## orthorhombic ordered Ba1.5Sr1.5Zn2 in No. 38
r2SCAN results
density: 4.11 g cm⁻³

## tetragonal Ca1 O6 Ru1 Sr2 in No. 87
r2SCAN results
density: 5.06 g cm⁻³

## orthorhombic Au1 Mg3 Pt1 in No. 69
r2SCAN results
remark: elastically unstable
density: 8.36 g cm⁻³

## tetragonal Cu3 La1 Zn1 in No. 107
r2SCAN results
density: 7.44 g cm⁻³

## tetragonal Ni1 Pd3 Sb4 Sr2 in No. 115
r2SCAN results
density: 7.54 g cm⁻³

## rhombohedral Ga3 In3 Sn1 in No. 148
r2SCAN results
remark: elastically unstable
density: 6.71 g cm⁻³

## tetragonal Ba2 Ga3 Ge1 Pt4 in No. 115
r2SCAN results
density: 10.6 g cm⁻³

## orthorhombic boron monoselenide (BSe) in No. 42
r2SCAN+rVV10 results
remark: elastically unstable
density: 4.52 g cm⁻³